First-principles data

Ca2Co2Ge2N (C2/m) | r2SCAN meta-GGA | n(N 2p) per atom summed over filled states 4.4 | centre of gravity of the occupied N 2p states with respect to the Fermi energy -4.76 eV
orthorhombic Fe5VTa6 (Cmmm) | r2SCAN meta-GGA | n(Ta 5d) per atom summed over filled states 4.0 | centre of gravity of the occupied Ta 5d states with respect to the Fermi energy -2.61 eV | n(V 3d) per atom summed over filled states 4.0 | centre of gravity of the occupied V 3d states with respect to the Fermi energy -1.43 eV | n(Fe 3d) per atom summed over filled states 6.8 | centre of gravity of the occupied Fe 3d states with respect to the Fermi energy -2.20 eV
MgFeGe2O6 (P21/c) | r2SCAN+U | n(O 2p) per atom summed over filled states 5.1 | DOS-weighted average of E − E_VBM over occupied O 2p states -4.65 eV
monoclinic Cu3KP3O8F6 (C2/c) | r2SCAN+U | n(K 3p) per atom summed over filled states 6.0 | DOS-weighted average of E − E_VBM over occupied K 3p states -11.77 eV | n(Cu 3d) per atom summed over filled states 9.1 | DOS-weighted average of E − E_VBM over occupied Cu 3d states -2.97 eV | n(P 3p) per atom summed over filled states 1.0 | DOS-weighted average of E − E_VBM over occupied P 3p states -5.69 eV